Within an independent-particle absorption spectrum (r2SCAN, shifted to HSE06's gap), Mg7RuMo16O56 in P1, no. 1 (gap: HSE06, wavelength: 589, thickness: 500) is found to have a computed absorption onset offset E_onset − Eg of 0.13 eV, a n(589 nm) of 2.12 and a 589 nm birefringence of 0.102.